Calculated properties

nitrogen on the oxygen site near the interface of a-HfO₂ on a-InGaZn₄O₇, layer: amorphous InGaZn₄O₇, distance from interface 2: 4.0 Å, bonded atoms: 1 Ga + 2 Zn by HSE (remark: one site in one model; a metastable level; the glass itself may hold the carrier; this method missed its lab check; includes rebonding) => mass-weighted displacement ΔQ between charge states +1 and 0 12.5 amu^½ Å
adlayer of ZrCp on Al-terminated D023-ZrAl3(110), slab cell with a surface area of 1.47 nm² by rev-vdW-DF2 (remark: not checked against measurements) => mean energy of formation per adsorbate from Zr(s), CH₄(g) and H₂(g) at 0.7 per nm² 3.45 eV, mean energy of formation per adsorbate from Zr(s), CH₄(g) and H₂(g) at 1.4 per nm² 3.44 eV, mean energy of formation per adsorbate from Zr(s), CH₄(g) and H₂(g) at 2.0 per nm² 3.46 eV, mean energy of formation per adsorbate from Zr(s), CH₄(g) and H₂(g) at 2.7 per nm² 3.55 eV, mean energy of formation per adsorbate from Zr(s), CH₄(g) and H₂(g) at 3.4 per nm² 3.79 eV, mean energy of formation per adsorbate from Zr(s), CH₄(g) and H₂(g) at 4.1 per nm² 4.02 eV
Cl diffusion along the Cu Σ5(001) twist GB (fcc) by RPBE (remark: the same calculation in r2SCAN missed its lab check) => [310] diffusion activation energy, migration plus any defect formation 0.80 eV, [-130] diffusion activation energy, migration plus any defect formation 0.80 eV
amorphous In-Ga-Zn-O (In:Ga:Zn = 2:3:1), O atom (bonded to 3 Ga; 3.62 Å from the defect) at interstitial H (charge -1; as H on metal; nearest metals In at 1.9 Å, In at 2.0 Å, Ga at 3.0 Å, Ga at 3.2 Å and In at 3.4 Å) by r²SCAN (remark: such values missed their lab check; a learned potential made the glass; the structure isn't a minimum in HSE06; usually not the lowest form at this charge) => C_Q (e²qQ/h) of ¹⁷O 5.82 MHz, quadrupolar asymmetry parameter ηQ 0.25